Calculated properties

We ran r2SCAN on BaLa4Al5 (space group P4/mmm) and found that its mean Bader charge (Ba) is 1.03 e, its mean Bader charge (La) is 1.10 e and its mean Bader charge (Al) is -1.09 e.
We ran r2SCAN on SrCu4As3 (space group P4/mmm) and found that its energy of formation is -0.37 eV per atom.
We ran r²SCAN+rVV10 on C20H15N3O2 (space group P-1) and found that its electron density of states mass is 10 m_e, its effective density of conduction states at 300 K is 8.1e+20 per cm³, its distance to the next conduction band is 0.07 eV, its hole mass is 3.5 m_e, its hole density of states mass is 3.4 m_e and its effective density of valence states at 300 K is 1.6e+20 per cm³.
We ran r2SCAN on the Eu-Ag compound EuAg₂ (space group Imma) and found that its log moment slope with log volume is 0.00 and its hydrostatic bulk modulus is 50.9 GPa.
We ran r2SCAN on pyrochlore Pt₂In₂O₇ and found that its mean electron mass is 1.20 electron masses.
When YPd₄Ge₂ (yttrium palladium germanide) (space group P4₂/mnm) is calculated with r2SCAN, the elastic constant (C11) is 169 GPa, the elastic constant (C12) is 128 GPa, the elastic constant (C13) is 128 GPa, the elastic constant (C33) is 198 GPa, the elastic constant (C44) is 60.2 GPa and the elastic constant (C66) is 47.9 GPa.
When the Fe-Ni-Al compound Fe₂Ni₉Al (space group P4/mmm) is calculated with r2SCAN, the resistivity times mean free path along worst axis is 14.3 ×10⁻¹⁶ Ω m² and the spin polarisation of current is 61 %.
When RbNaRu₂O₈ (rubidium sodium ruthenium oxide) (space group P2/c) is calculated with r2SCAN, the field gradient Vzz (Rb) is -4.23 ×10²¹ V/m², the field gradient's asymmetry (Rb) is 0.61, the quadrupole coupling size (Rb) is 13.7 MHz, the highest NQR line (Rb) is 7.25 MHz, the field gradient Vzz (Na) is -0.99 ×10²¹ V/m² and the field gradient's asymmetry (Na) is 0.48.